{"formula": "Rb2Pb2Te3", "sg": "Pnma", "case": "(111) surface", "xc": "r²SCAN+rVV10", "surface energy [J/m2]": 0.31}
{"formula": "GdAl₃", "sg": "P6₃/mmc, #194", "case": "(101̄1) surface", "xc": "DFT-r2SCAN", "surface energy [J/m2]": 1.38}
{"formula": "Ca₅Ge₂As₆", "sg": "Pbam, #55", "case": "(100) surface", "xc": "DFT-r2SCAN", "remark": "may be polar", "surface energy [J/m2]": 0.68}
{"formula": "(SF₆)(SeF₆)₇", "sg": "R3̄, #148", "case": "(21̄1̄3) surface", "xc": "r²SCAN+rVV10", "surface energy [J/m2]": 0.12}
{"formula": "Sr2ZnS3", "sg": "Pnma", "case": "(210) surface", "xc": "DFT-r2SCAN", "surface energy [J/m2]": 0.52}
{"formula": "BaMnO4", "sg": "Pnma", "case": "(001) surface", "xc": "DFT-r2SCAN", "surface energy [J/m2]": 0.36}
{"formula": "TlAg3Cu4Al8Te16", "sg": "I-4", "case": "(112) surface", "xc": "DFT-r2SCAN", "surface energy [J/m2]": 0.27}
{"formula": "K2ZnGeO4", "sg": "Pca21", "case": "(012) surface", "xc": "DFT-r2SCAN", "surface energy [J/m2]": 0.64}
{"formula": "Ti₆ON₂", "sg": "P4₂/mnm, #136", "case": "(103) surface", "xc": "DFT-r2SCAN", "surface energy [J/m2]": 2.54}
{"formula": "TiTa₃Nb₂", "sg": "Cmmm, #65", "case": "(010) surface", "xc": "DFT-r2SCAN", "surface energy [J/m2]": 2.30}
{"formula": "GdCd₃", "sg": "P6₃/mmc, #194", "case": "(0001) surface", "xc": "DFT-r2SCAN", "surface energy [J/m2]": 0.83}
{"formula": "MgNb2O6", "sg": "Pbcn", "case": "(110) surface", "xc": "DFT-r2SCAN", "surface energy [J/m2]": 1.12}
{"formula": "TcRu₃", "sg": "P6₃/mmc, #194", "case": "(101̄0) surface", "xc": "DFT-r2SCAN", "surface energy [J/m2]": 3.01}
{"formula": "Ca4Sb2S", "sg": "I-42d", "case": "(112) surface", "xc": "r²SCAN+rVV10", "remark": "may be polar", "surface energy [J/m2]": 0.74}
{"formula": "MgCd₃Se₄", "sg": "P4̄3m, #215", "case": "(110) surface", "xc": "r²SCAN+rVV10", "surface energy [J/m2]": 0.52}
{"formula": "NiRh3", "sg": "P63/mmc", "case": "(0001) surface", "xc": "DFT-r2SCAN", "surface energy [J/m2]": 2.10}
{"formula": "NaHf₃N₄", "sg": "C2/m, #12", "case": "(101) surface", "xc": "DFT-r2SCAN", "surface energy [J/m2]": 1.24}
{"formula": "CeMgPd", "sg": "P6̄2m, #189", "case": "(213̄1) surface", "xc": "DFT-r2SCAN", "surface energy [J/m2]": 1.03}
{"formula": "Sc₄BiS₂", "sg": "Cmcm, #63", "case": "(130) surface", "xc": "DFT-r2SCAN", "surface energy [J/m2]": 0.73}
{"formula": "Ag₈Hg₄Ge₃VO₁₆", "sg": "Cm, #8", "case": "(111̄) surface", "xc": "DFT-r2SCAN", "surface energy [J/m2]": 0.42}
{"formula": "InTe₅", "sg": "Cm, #8", "case": "(112) surface", "xc": "r²SCAN+rVV10", "surface energy [J/m2]": 0.26}
{"formula": "SrLaNi₈B₂", "sg": "P6/mmm, #191", "case": "(112̄1) surface, no spin", "xc": "DFT-r2SCAN", "surface energy [J/m2]": 1.83}
{"formula": "Hf₅C₄O", "sg": "C2/m, #12", "case": "(001) surface", "xc": "DFT-r2SCAN", "surface energy [J/m2]": 1.95}
{"formula": "TiV₄W", "sg": "C2/m, #12", "case": "(001) surface", "xc": "DFT-r2SCAN", "surface energy [J/m2]": 2.55}